tetragonal CaWO4 (#88) by Boltzmann equation in r2SCAN => off-diagonal share of the lattice thermal conductivity at 300 K from r2SCAN Boltzmann transport 12.77 %, κ_ph anisotropy ratio (max/min, 300 K, r2SCAN-BTE) 1.10, lattice contribution to the thermal conductivity along the least conducting axis at 300 K, calculated by solving the BTE with the r²SCAN functional 2.66 W m⁻¹ K⁻¹, mean relative phonon linewidth at 300 K (BTE, r2SCAN) 2.76 %, avg. lattice thermal conductivity (LTC) at 300 K with the r2SCAN meta-GGA 2.8 W m⁻¹ K⁻¹ [experimental value: thermal conductivity 4.6 W/(m K) (single crystal)]
MgTe (F-43m) by Boltzmann equation in r2SCAN+rVV10 => off-diagonal share of the lattice thermal conductivity at 300 K from r2SCAN Boltzmann transport 1.00 %, κ_ph anisotropy ratio (max/min, 300 K, r2SCAN-BTE) 1.00, lattice contribution to the thermal conductivity along the least conducting axis at 300 K, calculated by solving the BTE with the r²SCAN functional 15.29 W m⁻¹ K⁻¹, mean relative phonon linewidth at 300 K (BTE, r2SCAN) 0.80 %, average lattice thermal conductivity at 300 K (r2SCAN+rVV10) 15.29 W m⁻¹ K⁻¹
stannite CuZn2GaSe4 (#121) by Boltzmann equation in r2SCAN => off-diagonal share of the lattice thermal conductivity at 300 K from r2SCAN Boltzmann transport 1.86 %, κ_ph anisotropy ratio (max/min, 300 K, r2SCAN-BTE) 1.08, lattice contribution to the thermal conductivity along the least conducting axis at 300 K, calculated by solving the BTE with the r²SCAN functional 9.17 W m⁻¹ K⁻¹, mean relative phonon linewidth at 300 K (BTE, r2SCAN) 1.38 %, avg. lattice thermal conductivity (LTC) at 300 K with the r2SCAN meta-GGA 9.4 W m⁻¹ K⁻¹
orthorhombic ZrSnTe4 (#36) by Boltzmann equation in r2SCAN+rVV10 => off-diagonal share of the lattice thermal conductivity at 300 K from r2SCAN Boltzmann transport 2.00 %, ratio of the largest to the smallest principal lattice thermal conductivity at 300 K in r2SCAN with van der Waals interactions 7.2, lattice contribution to the thermal conductivity along the least conducting axis at 300 K, calculated by solving the BTE with the r²SCAN functional 0.83 W m⁻¹ K⁻¹, mode-averaged phonon linewidth normalized by frequency at 300 K in r2SCAN with van der Waals corrections 1.7 %
cubic Sr6SnO8 (#225) by Boltzmann equation in r2SCAN => off-diagonal share of the lattice thermal conductivity at 300 K from r2SCAN Boltzmann transport 6.29 %, κ_ph anisotropy ratio (max/min, 300 K, r2SCAN-BTE) 1.00, κ_lat along the lowest-conductivity axis (T = 300 K, r²SCAN) 5.39 W m⁻¹ K⁻¹, mean relative phonon linewidth at 300 K (BTE, r2SCAN) 2.59 %, isotropic average of the lattice thermal conductivity tensor at 300 K (Boltzmann transport, r2SCAN meta-GGA) 5.39 W m⁻¹ K⁻¹
trigonal SrSnTeO6 (#149) by Boltzmann equation in r2SCAN => off-diagonal share of the lattice thermal conductivity at 300 K from r2SCAN Boltzmann transport 1.59 %, κ_ph anisotropy ratio (max/min, 300 K, r2SCAN-BTE) 2.29, lattice contribution to the thermal conductivity along the least conducting axis at 300 K, calculated by solving the BTE with the r²SCAN functional 4.34 W m⁻¹ K⁻¹, mean relative phonon linewidth at 300 K (BTE, r2SCAN) 1.05 %, avg. lattice thermal conductivity (LTC) at 300 K with the r2SCAN meta-GGA 8.08 W m⁻¹ K⁻¹
tetragonal MgCdTe2 (#115) by Boltzmann equation in r2SCAN => off-diagonal share of the lattice thermal conductivity at 300 K from r2SCAN Boltzmann transport 0.72 %, κ_ph anisotropy ratio (max/min, 300 K, r2SCAN-BTE) 1.16, lattice contribution to the thermal conductivity along the least conducting axis at 300 K, calculated by solving the BTE with the r²SCAN functional 5.38 W m⁻¹ K⁻¹, mean relative phonon linewidth at 300 K (BTE, r2SCAN) 1.18 %, avg. lattice thermal conductivity (LTC) at 300 K with the r2SCAN meta-GGA 5.9 W m⁻¹ K⁻¹
chalcopyrite AgGaTe2 by Boltzmann equation in r2SCAN => off-diagonal share of the lattice thermal conductivity at 300 K from r2SCAN Boltzmann transport 4.90 %, lattice thermal conductivity anisotropy κ_max/κ_min at 300 K (r2SCAN) 1, κ_lat along the lowest-conductivity axis (T = 300 K, r²SCAN) 1.73 W m⁻¹ K⁻¹, average frequency-normalised phonon broadening at 300 K at the r2SCAN level 3.1 %, isotropic average of the lattice thermal conductivity tensor at 300 K (Boltzmann transport, r2SCAN meta-GGA) 1.73 W m⁻¹ K⁻¹ [experimental value: thermal conductivity 1 W/(m K) (chalcopyrite, 300 K)]
tetragonal TiSn2O6 (#136) by Boltzmann equation in r2SCAN => off-diagonal share of the lattice thermal conductivity at 300 K from r2SCAN Boltzmann transport 2.85 %, κ_ph anisotropy ratio (max/min, 300 K, r2SCAN-BTE) 1.21, lattice contribution to the thermal conductivity along the least conducting axis at 300 K, calculated by solving the BTE with the r²SCAN functional 17.60 W m⁻¹ K⁻¹, mean relative phonon linewidth at 300 K (BTE, r2SCAN) 1.43 %, isotropic average of the lattice thermal conductivity tensor at 300 K (Boltzmann transport, r2SCAN meta-GGA) 18.82 W m⁻¹ K⁻¹, average lattice thermal conductivity at 300 K for a grain size of 20 nm (r2SCAN) 6.35 W m⁻¹ K⁻¹
cubic Al4SbAs3 (#215) by Boltzmann equation in r2SCAN+rVV10 => off-diagonal share of the lattice thermal conductivity at 300 K from r2SCAN Boltzmann transport 0.00 %, κ_ph anisotropy ratio (max/min, 300 K, r2SCAN-BTE) 1.00, lattice contribution to the thermal conductivity along the least conducting axis at 300 K, calculated by solving the BTE with the r²SCAN functional 52.79 W m⁻¹ K⁻¹, mean relative phonon linewidth at 300 K (BTE, r2SCAN) 0.20 %, average lattice thermal conductivity at 300 K (r2SCAN+rVV10) 52.8 W m⁻¹ K⁻¹
calcite-type GaBO3 by Boltzmann equation in r2SCAN => off-diagonal share of the lattice thermal conductivity at 300 K from r2SCAN Boltzmann transport 2.10 %, κ_ph anisotropy ratio (max/min, 300 K, r2SCAN-BTE) 1.04, lattice contribution to the thermal conductivity along the least conducting axis at 300 K, calculated by solving the BTE with the r²SCAN functional 16.91 W m⁻¹ K⁻¹, average frequency-normalised phonon broadening at 300 K at the r2SCAN level 1.1 %, isotropic average of the lattice thermal conductivity tensor at 300 K (Boltzmann transport, r2SCAN meta-GGA) 17.11 W m⁻¹ K⁻¹
cubic In3AlP4 (#215) by Boltzmann equation in r2SCAN => off-diagonal share of the lattice thermal conductivity at 300 K from r2SCAN Boltzmann transport 0.44 %, κ_ph anisotropy ratio (max/min, 300 K, r2SCAN-BTE) 1.00, lattice contribution to the thermal conductivity along the least conducting axis at 300 K, calculated by solving the BTE with the r²SCAN functional 37.91 W m⁻¹ K⁻¹, mean relative phonon linewidth at 300 K (BTE, r2SCAN) 0.54 %, avg. lattice thermal conductivity (LTC) at 300 K with the r2SCAN meta-GGA 37.9 W m⁻¹ K⁻¹
rhombohedral AlSe (#160) by Boltzmann equation in r2SCAN+rVV10 => off-diagonal share of the lattice thermal conductivity at 300 K from r2SCAN Boltzmann transport 0.12 %, κ_ph anisotropy ratio (max/min, 300 K, r2SCAN-BTE) 18.20, lattice contribution to the thermal conductivity along the least conducting axis at 300 K, calculated by solving the BTE with the r²SCAN functional 1.92 W m⁻¹ K⁻¹, mean relative phonon linewidth at 300 K (BTE, r2SCAN) 0.61 %, average lattice thermal conductivity at 300 K (r2SCAN+rVV10) 24.0 W m⁻¹ K⁻¹
Li2Mg3Ti6O16 (P21) by Boltzmann equation in r2SCAN => off-diagonal share of the lattice thermal conductivity at 300 K from r2SCAN Boltzmann transport 16.77 %, κ_ph anisotropy ratio (max/min, 300 K, r2SCAN-BTE) 1.05, lattice contribution to the thermal conductivity along the least conducting axis at 300 K, calculated by solving the BTE with the r²SCAN functional 4.70 W m⁻¹ K⁻¹, mean relative phonon linewidth at 300 K (BTE, r2SCAN) 3.24 %, avg. lattice thermal conductivity (LTC) at 300 K with the r2SCAN meta-GGA 4.81 W m⁻¹ K⁻¹
triclinic SrLaTa2O3N3 (#1) by Boltzmann equation in r2SCAN => off-diagonal share of the lattice thermal conductivity at 300 K from r2SCAN Boltzmann transport 26.44 %, κ_ph anisotropy ratio (max/min, 300 K, r2SCAN-BTE) 1.21, κ_lat along the lowest-conductivity axis (T = 300 K, r²SCAN) 2.35 W m⁻¹ K⁻¹, mean relative phonon linewidth at 300 K (BTE, r2SCAN) 2.88 %, isotropic average of the lattice thermal conductivity tensor at 300 K (Boltzmann transport, r2SCAN meta-GGA) 2.63 W m⁻¹ K⁻¹
monoclinic InSCl (#14) by Boltzmann equation in r2SCAN+rVV10 => off-diagonal share of the lattice thermal conductivity at 300 K from r2SCAN Boltzmann transport 15.00 %, κ_ph anisotropy ratio (max/min, 300 K, r2SCAN-BTE) 2.68, lattice contribution to the thermal conductivity along the least conducting axis at 300 K, calculated by solving the BTE with the r²SCAN functional 0.64 W m⁻¹ K⁻¹, mean relative phonon linewidth at 300 K (BTE, r2SCAN) 6.30 %, average lattice thermal conductivity at 300 K (r2SCAN+rVV10) 1.14 W m⁻¹ K⁻¹